{"compound": "MgO", "space_group": "Fm-3m", "system": "C on O's site, net spin 2 μB at charge 0 and 1 μB at charge -1", "method": "r²SCAN", "remark": "such values missed their lab check", "energy released on relaxing charge state 0 from the equilibrium geometry of charge state -1 to its own [eV]": 1.15, "mean number of phonons emitted (Huang–Rhys factor) on relaxing in charge state 0 from the charge -1 geometry": 17, "effective harmonic phonon energy of the q = 0 potential energy curve in the 0/-1 configuration coordinate diagram [meV]": 57, "energy released on relaxing charge state -1 from the equilibrium geometry of charge state 0 to its own [eV]": 1.18, "mean number of phonons emitted (Huang–Rhys factor) on relaxing in charge state -1 from the charge 0 geometry": 18, "effective harmonic phonon energy of the q = -1 potential energy curve in the 0/-1 configuration coordinate diagram [meV]": 59}
{"compound": "wurtzite GaN", "space_group": "P63mc", "system": "F on N's site next to Mn on Ga's site, charge +2, spin 2, about Cs symmetry, nucleus: Ga with 4 N at 1.93 to 1.95 Å, 3.25 Å from the atom with the most spin, mean of 2 alike", "method": "r2SCAN on HSE06 geometries", "nuclear quadrupole coupling constant (NQCC) of gallium-69 [MHz]": -6.69, "atomic spin population (Voronoi partitioning) [electrons]": 0.014}
{"compound": "bixbyite indium sesquioxide", "space_group": "Ia-3", "system": "Mo-on-In substitution (Mo_In), In position of site symmetry C2, defect charge +3", "method": "r2SCAN + T-matrix", "remark": "not checked against measurements; the defect's scattering is probably a little low; a charged defect's resonance can depend on the cell's size", "lowest frequency of resonant phonon scattering, identified from phase shifts, sharp or broad [THz]": 4.0}
{"compound": "clean In0.5Ga0.5As(110) surface", "system": "Cl atom (bonded to In of the surface) of reacted HCl (split into Cl (on In) and H (on As)), θ = 0.69 nm⁻²", "method": "r2SCAN on r2SCAN+rVV10 geometries", "remark": "the alloy is an ordered stand-in; other products may be lower", "net Bader charge of the chlorine atom in the ground state [e]": -0.67, "Bader charge on Cl in the core-hole state, including the charge of the hole [e]": 0.04, "extra electrons in the adsorbate's Bader volumes with the core hole relative to the ground state (overestimate of charge transfer)": 0.30}
{"compound": "fluorinated rutile SnO2 (110) facet with 9.3 × 10¹⁴ F atoms/cm²", "system": "reaction Sn(dmae)2* + 2 F* → Sn vacancy + SnF2(dmae)2(g) (dmae = 2-dimethylaminoethoxide) at a top Sn atom (originally bonded to 5 O and 1 F), surface unit cell of 1.29 nm²", "method": "RPBE//r2SCAN+rVV10", "remark": "not checked against measurements; a ligand is more a radical than an anion; a state may be metastable; its electronic state is in doubt; sensitive to the slab's thickness", "desorption energy (E_des) of the etch product [eV]": -0.44}
{"compound": "6-layer MoS2 with AbA CaC AbA CaC AbA BcB stacking", "system": "sites labeled bottom to top, uppercase for anions and lowercase for cations", "method": "HSE06 on r2SCAN+rVV10 geometries", "remark": "not checked against measurements", "change in average atomic-site electrostatic potential from layer 1 to layer 2 (numbered from the bottom up) [mV]": 55.9, "change in average atomic-site electrostatic potential from layer 2 to layer 3 (numbered from the bottom up) [mV]": -49.5, "change in average atomic-site electrostatic potential from layer 3 to layer 4 (numbered from the bottom up) [mV]": 49.9, "change in average atomic-site electrostatic potential from layer 4 to layer 5 (numbered from the bottom up) [mV]": -51.0, "change in average atomic-site electrostatic potential from layer 5 to layer 6 (numbered from the bottom up) [mV]": -56.7}
{"compound": "monoclinic zirconium oxide", "space_group": "P21/c", "system": "Os-on-Zr substitution (Os_Zr), charge -1, spin 1/2, about C1 symmetry, nucleus: Zr with 7 O at 2.06 to 2.26 Å, 3.19 Å from the atom with the most spin", "method": "DD-PBE0 on HSE06 geometries", "remark": "not checked against measurements", "⁹¹Zr quadrupole coupling constant CQ [MHz]": -20.1}
{"compound": "clean Mo(110) surface", "system": "surface Mo atom (bonded to 10 Mo, and to Si of the adsorbate; level with the adsorbate-free surface's top heavy atom; one of 2 alike) beside intact adsorbed SiF2, θ = 0.89 nm⁻²", "method": "PBEsol ΔSCF on r2SCAN+rVV10 geometries", "remark": "its lab check passed, but had no case like this", "BE(Mo 3d5/2) relative to the Fermi edge with single-line experimental calibration [eV]": 227.55, "XPS chemical shift of Mo 3d5/2 from the substrate component [eV]": -0.35}
{"compound": "antiparallel bilayer of CdI2-type ZnBr2 on SnS2 sliding from AbC AcB to AbC BaC stacking", "system": "stacking notation starts at the bottom, capitals mark anions, common in-plane lattice imposed on the layers", "method": "optB86b-vdW", "remark": "not checked against measurements", "in-plane lattice parameter a [Å]": 3.694, "change in the electrostatic potential rise from the vacuum below to the vacuum above [mV]": -22.9, "out-of-plane 2D switchable polarisation (magnitude of ΔPz/2) [pC/m]": 0.101}
{"compound": "an extra H atom in amorphous Ta50C25N25", "system": "in one cell, at the most stable site, with nearby atoms Ta 1.91, Ta 2.01, Ta 2.02 Å away, without zero-point energy", "method": "RPBE on rescaled r2SCAN geometries", "remark": "not checked against measurements; a learned potential made the glass", "incorporation energy per atom at the most stable site (H2 gas reference) [eV]": -0.37}
{"compound": "monoclinic ordered Ga0.125Al0.875N", "space_group": "#8", "system": "Bi substituting for Al, an ordered alloy, on the 4b site with 4 N neighbours at a mean 1.89 Å", "method": "r²SCAN", "distance between Bi and its nearest neighbor N in the -1 charge state [Å]": 2.25, "Bi displacement from the ideal lattice site, charge state -1 [Å]": 0.29, "distance between Bi and its nearest neighbor N in the -2 charge state [Å]": 2.28, "Bi displacement from the ideal lattice site, charge state -2 [Å]": 0.37}
{"compound": "amorphous indium gallium zinc oxide with an atomic ratio of In:Ga:Zn = 5:1:6", "system": "Zn atom (bonded to 4 O; 3.09 Å from the defect) at an O vacancy (charge +2; the missing O was bonded to 2 In and 2 Zn; nearest metals Zn at 2.1 Å, In at 2.2 Å, In at 2.6 Å, Zn at 2.8 Å and Zn at 3.1 Å)", "method": "HSE06 on r2SCAN geometries", "remark": "such values missed their lab check; a learned potential made the glass", "⁶⁷Zn quadrupole coupling constant (C_Q) [MHz]": 12.9}
{"compound": "polar orthorhombic (Pca21) Hf0.5Zr0.5O2 with S on 1.56% of the anion sites", "system": "stress-free, one quasi-random Hf16Zr16O63S cell, single domain, axis 1 the long one and 3 along the polarization as counted from fluorite", "method": "r2SCAN+rVV10", "clamped-ion contribution to the piezoelectric constant e33 [C/m2]": 0.62, "e33 (internal-strain contribution) [C/m2]": -2.19, "frozen-ion elastic constant C33 [GPa]": 426}
{"compound": "magnesium-doped tetragonal Hf0.25Zr0.75O2 (space group P42/nmc) with Mg on 3.12% of its cation sites and compensating vacancies on 1.56% of its O sites", "system": "zero stress, one Zr24Hf7MgO63 special quasirandom structure (SQS)", "method": "r2SCAN+rVV10", "remark": "not checked against measurements", "pseudocubic short-axis length [Å]": 5.072, "intermediate pseudocubic lattice parameter [Å]": 5.072, "largest pseudocubic lattice parameter [Å]": 5.178}
{"compound": "gas-phase ion-pair formation e⁻ + LaH(OEt)2 → La(OEt)2⁺ + H⁻ + e⁻", "method": "PBE0-D3(BJ)//ωB97X-D3(BJ)", "remark": "not checked against measurements", "thermochemical threshold at 0 K [eV]": 6.82}
{"compound": "amorphous indium-gallium oxide (2:1 In:Ga)", "system": "O atom (bonded to 1 In and 2 Ga at 1.85 to 2.15 Å), pristine structure from quench run 3", "method": "HSE06 on r2SCAN geometries", "remark": "such values missed their lab check; a learned potential made the glass", "¹⁷O quadrupole coupling C_Q (eQV_zz/h) [MHz]": 3.20}